Compound	Symmetry	Case	Method	Result	experimental value
As$_2$Fe$_2$K	I4/mmm	uniaxial [100] strain of +1%	GGA-PBEsol	density of states within about 0.2 eV of the Fermi energy 0.858 states/eV per atom; spin polarisation in the vicinity of the Fermi level -65.41 %; maximum spin magnetic moment on a single atom 0.788 μ_B; strain energy per atom 0.280 meV/atom; longitudinal stress in uniaxial tension (+) or compression (−) 0.484 GPa	-
β-CdH$_2$O$_2$	-	-	PBE+D3(BJ)	heat of formation -1.07 eV per atom	formation enthalpy = -134.06 kcal/mol (298 K)